Computed values

| Formula | Space group | Functional | Result |
|---|---|---|---|
| Sr2Zn2SnSi | P-6m2 | r2SCAN | Bader volume averaged over Sr sites 20.5 Å³; Bader volume averaged over Zn sites 22.2 Å³; Bader volume averaged over Sn sites 37.6 Å³; Bader volume averaged over Si sites 33.7 Å³ |
| MgGa7 | Fm-3m | r2SCAN | mean Bader effective charge Q_B of Mg 1.57 e; mean Bader effective charge Q_B of Ga -0.22 e |
| KTlSrCl6 | P-31c | r2SCAN+rVV10 | Bader volume averaged over K sites 21.7 Å³; Bader volume averaged over Tl sites 17.6 Å³; Bader volume averaged over Sr sites 19.2 Å³; Bader volume averaged over Cl sites 36.0 Å³ |
| Mg2Ag5Al3 | C2/m | r2SCAN | ε_2 at 0.5 eV excluding the intraband (Drude) term 62; ε_2 at 0.75 eV excluding the intraband (Drude) term 56; ε_2 at 1 eV excluding the intraband (Drude) term 38; ε_2 at 1.25 eV excluding the intraband (Drude) term 30; ε_2 at 1.5 eV excluding the intraband (Drude) term 29; ε_2 at 2 eV excluding the intraband (Drude) term 24 |